At the r2SCAN+rVV10 level, antipolar orthorhombic (Pbca) ZrO2 with B on 6.25% of the cation sites and compensating vacancies on 1.56% of the O sites (stress-free, one quasi-random Zr30B2O63 cell) shows a B effective coordination number of 3.0, an average length of bonds to B of 1.388 Å, a Zr effective coordination number of 6.7, an average length of bonds to Zr of 2.142 Å, an O effective coordination number of 3.1 and an average length of bonds to O of 2.066 Å.